DFT results

GeSe, atomically thin sheet by PBE -> ionization potential 4.50 eV
Cd2SSe (space group P-4m2) by LDA -> calculated minimum direct energy gap 0.553 eV
MgCuBiBr (space group P4/mmm) by PBE -> atomic volume 24.8 Å^3/atom
Ca₂OsH₆ (space group Fm3̄m), (110) in-plane biaxial strain of -1% by PBE -> strain energy E_s 0.890 meV per atom, avg. in-plane stress (+ = tension) -1.362 GPa
TiBiFe2O6 (space group R3), +2% biaxial strain in the (0001) plane by PBEsol -> magnetic moment per atom 0.00 μB per atom
SnGe (space group F4̄3m) by r²SCAN -> average DOS within approximately ±0.2 eV of the Fermi level 0.024 states/eV per atom
TiPtSe₄ (space group P2/m) by PBE+D3(BJ) -> average of the 6 shortest interatomic distances from the Ti site 2.560 Å
GeZr₂O₆ (space group C2) by PBE -> atomic volume 21.4 Å^3/atom
Ta₂Nb₂C₂TeS (space group Pmm2) by revPBE -> average DOS within approximately ±0.2 eV of the Fermi level 0.395 states/eV per atom
InScAl2N4 (space group P3m1), at 3 GPa by LDA -> mean electronic dielectric constant ε_∞ 5.854
MgZnO₂ (space group Cm), ε_[010] = +1.5%, uniaxial by PBE -> maximum first-shell bond length around oxygen 2.020 Å, mean transverse strain ε_trans -0.528 %
NbMoIr₃Co₃ (space group Pm) by PBE -> magnetic moment per atom 0.11 μB per atom